rev-vdW-DF2 run on monoclinic TlSnF3 (space group Cc) finished: calculated band gap = 2.97 eV
DFT-r2SCAN run on orthorhombic La2MgCu2 (space group Cmmm) finished: formation energy = -0.17 eV/atom
Boltzmann equation in PET-MAD, on a structure that the potential relaxed and DFT didn't, with Ca's mass set to 173 run on hexagonal Ca2Mg12Sn7 (space group P-6), temperature: 300, mass of: Ca, mass: 173.0 finished: mean lattice thermal conductivity at 300 K by the Boltzmann equation in a learned potential, with one element's mass changed = 0.70 W/(m K), lattice thermal conductivity in its best direction at 300 K by the Boltzmann equation in a learned potential, with one element's mass changed = 1.03 W/(m K), lattice thermal conductivity in its worst direction at 300 K by the Boltzmann equation in a learned potential, with one element's mass changed = 0.54 W/(m K), ratio of the best direction's lattice thermal conductivity to the worst's at 300 K by the Boltzmann equation in a learned potential, with one element's mass changed = 1.90, mean lattice thermal conductivity with one isotope of each element at 300 K by the Boltzmann equation in a learned potential, with one element's mass changed = 0.72 W/(m K), mean width of the phonons, as a share of their frequency, at 300 K by the Boltzmann equation in a learned potential, with one element's mass changed = 2.9 %
r2SCAN+rVV10 run on RbAuBr3 (space group C2/m) finished: electron effective mass = 0.21 m_e
a learned potential, quasi-harmonic to first order, on a structure that the potential relaxed and DFT didn't run on orthorhombic SrLaTc4Si4 (space group Cmmm) finished: mean linear thermal expansion at 300 K by a learned potential = 7.1 10⁻⁶/K, mean linear thermal expansion from 300 to 1000 K by a learned potential = 7.7 10⁻⁶/K, mean Grüneisen parameter at 300 K by a learned potential = 1.26, thermal pressure coefficient at 300 K by a learned potential = 2.58 MPa/K, thermal expansion along a at 300 K by a learned potential = 5.3 10⁻⁶/K, thermal expansion along b at 300 K by a learned potential = 16.3 10⁻⁶/K
DFT-r2SCAN run on orthorhombic NaSi2N3 (space group Cmc2_1) (remark: without LO-TO splitting) finished: highest zone-center phonon = 1120 cm-1
DFT-r2SCAN run on Cs2GeP2O7 (space group Pba2) finished: magnetic moment = 0.00 μB/atom
r2SCAN+rVV10 run on tetragonal BaAc2Te4 (space group I-42d) finished: volume = 36.5 Å³/atom
DFT-r2SCAN run on rhombohedral K7SbS6 (space group R3) finished: calculated Kane energy of the transition across the least direct gap = 0.06 eV
Boltzmann equation in PET-MAD, on a structure that the potential relaxed and DFT didn't run on monoclinic MgScBO4 (space group P2_1/m), temperature: 300 finished: share of the lattice thermal conductivity that is tunnelling between modes at 300 K by the Boltzmann equation in a learned potential = 4 %, share of the heat-carrying phonons' scattering that is by four-phonon collisions at 300 K by the Boltzmann equation in a learned potential = 5 %, free path beyond which half of the heat is carried at 300 K by the Boltzmann equation in a learned potential = 19.2 nm
r2SCAN+rVV10 run on Mg7HgTa4O18 (space group P3) finished: calculated band gap = 3.60 eV
DFT-r2SCAN run on trigonal LiCdGaF6 (space group P-31c) finished: density = 4.95 g/cm³, energy above competing phases = 44 meV/atom, cohesive energy = 4.01 eV/atom
DFT-r2SCAN run on orthorhombic KCd2SnBi (space group Cmcm), non-spin-polarized finished: density = 6.24 g/cm³, cohesive energy = 1.92 eV/atom, states at Fermi level = 0.263 per eV per atom
DFT-r2SCAN run on orthorhombic CsYZnSe3 (space group Cmcm) finished: density = 4.75 g/cm³, energy above competing phases = -32 meV/atom, cohesive energy = 3.98 eV/atom [experiment: density = 4.864 g/cm³ (orthorhombic, single crystal, 153 K, X-ray density)]
linear response in PBEsol run on cubic ordered Sr0.75Ca0.25 (space group Pm-3m) finished: electron-phonon coupling λ = 0.14
r2SCAN+rVV10 run on CsRbBr4Cl2 (space group Pmn21) finished: density = 3.76 g/cm³, energy above competing phases = -1 meV/atom, cohesive energy = 2.48 eV/atom
r2SCAN+rVV10, from the optical spectrum run on tetragonal BaPd2Bi2 (space group P4/nmm) finished: plasma energy of the free electrons = 3.98 eV
HSE06 with spin-orbit coupling run on half-Heusler YAuSn (space group F-43m) finished: band gap with spin-orbit coupling in HSE06 = 0.00 eV
r2SCAN+rVV10 run on beta-silicon nitride finished: magnetic moment = 0.00 μB/atom
DFT-r2SCAN run on tetragonal CaPt2Al2 (space group I4/mmm) finished: density = 8.59 g/cm³, energy above competing phases = -23 meV/atom, cohesive energy = 5.23 eV/atom, states at Fermi level = 0.39 per eV per atom
r2SCAN+D4 run on rhombohedral La4O5Cl2 (space group R-3m) finished: lowest optical vibration at Γ = 41 cm⁻¹, highest vibration at Γ, with the longitudinal shift = 524 cm⁻¹, least principal static permittivity = 7.20
r2SCAN+rVV10 run on cubic diyttrium carbide (space group Fd-3m) finished: width of the hyperbolic range of photon energy = 0.00 eV, chroma C* = 18, lightness L* = 70, redness a* = -10, yellowness b* = 15, least plasma energy over polarisations = 2.15 eV
Boltzmann equation in PET-OMat, on a structure that the potential relaxed and DFT didn't run on rhombohedral Li2Tm3PS4 (space group R3m), temperature: 300 finished: mean lattice thermal conductivity at 300 K by the Boltzmann equation in a learned potential = 5.47 W/(m K), lattice thermal conductivity in its best direction at 300 K by the Boltzmann equation in a learned potential = 7.26 W/(m K), lattice thermal conductivity in its worst direction at 300 K by the Boltzmann equation in a learned potential = 1.87 W/(m K), ratio of the best direction's lattice thermal conductivity to the worst's at 300 K by the Boltzmann equation in a learned potential = 3.88, mean lattice thermal conductivity with one isotope of each element at 300 K by the Boltzmann equation in a learned potential = 5.48 W/(m K), mean width of the phonons, as a share of their frequency, at 300 K by the Boltzmann equation in a learned potential = 2.3 %
HSE06 with spin-orbit coupling run on monoclinic AgSb2Se3Cl (space group P2_1/m) finished: calculated band gap = 0.75 eV
DFT-r2SCAN run on Th2MgCu2P4 (space group R-3m) finished: volume = 20.2 Å³/atom
DFT-HSE06 run on triclinic HgZnAsO4 (space group P-1) finished: calculated band gap = 3.72 eV
DFT-r2SCAN run on LiMgPt (space group F-43m) finished: share of sunlight that a flat surface absorbs = 39 %, plasmonic quality −ε1/ε2 at 633 nm = 0.10, reflectance at 633 nm = 52 %, transmittance of daylight through a film 10 nm thick = 26 %, contrast of the reflectance between polarisations at 633 nm = 0 points, ratio of the second-greatest to the greatest of the three principal plasma energies = 1
DFT-r2SCAN run on GaSn2Br5 (space group P-1), gap: HSE06, wavelength: 589, thickness: 500 finished: calculated Kane energy of the transition across the least direct gap = 1.22 eV
r2SCAN+D4 run on monoclinic BiSiBr5 (space group P2_1/m) finished: formation energy = -0.74 eV/atom
DFT-r2SCAN run on Rh2BeSi (space group Fm-3m) finished: density = 8.75 g/cm³, cohesive energy = 5.69 eV/atom, states at Fermi level = 0.23 per eV per atom
DFT-r2SCAN run on L12 LuAl3 (space group Pm-3m) finished: resistivity at 300 K of a square wire 8 nm wide in r2SCAN = 26.4 μΩ cm
DFT-r2SCAN run on tetragonal Li5Al3Si2P2 (space group P4_2/nmc) finished: electron effective mass = 0.36 m_e